First-principles data

Ga1 Gd1 O6 Te1 in P312, no. 149, temperature: 300 / Boltzmann equation in PET-OMat, on a structure that the potential relaxed and DFT didn't / average κ_L at 300 K (MLIP, BTE): 7.34 W/(m K) / maximum directional lattice thermal conductivity κ_lat at T = 300 K (BTE with MLIP force constants): 7.72 W/(m K) / LTC in the most thermally resistive direction at 300 K from the phonon Boltzmann equation with MLIP force constants: 6.56 W/(m K) / ratio of κ_L along the most conductive direction to that along the least conductive at 300 K (Boltzmann transport, ML interatomic potential): 1.18 / κ_L,avg (300 K, isotopically pure, BTE, MLIP): 7.43 W/(m K) / average fractional linewidth Γ/ω at T = 300 K from the phonon BTE with an ML potential: 1.44 %
lithium strontium lanthanum oxide (Li₃Sr₃La₅O₁₂) in Pm, no. 6, (001) surface / r2SCAN / surface energy γ: 0.78 J m⁻²
Au1 In1 Sn2 Te8 Zn2 in P222, no. 16 / r2SCAN+rVV10 / average volume per atom: 32.7 A^3/atom
zinc beryllium sulfide (ZnBeS₂) in R3m, no. 160, temperature: 300 / r2SCAN+rVV10 / c-axis κ_lat at 300 K from first-principles Boltzmann transport (r²SCAN): 24.31 W/(m K) / gain in phonon thermal conductivity at 300 K on removing isotope scattering (r2SCAN with a dispersion correction): 7.7 %